compound, symmetry, case, method, m_e* [mₑ]
Hf3Zr2S3Se7, P3m1, -, r2SCAN+D3(BJ), 0.55
ZrPtS2Se2, -, 2D sheet, MS2, 0.41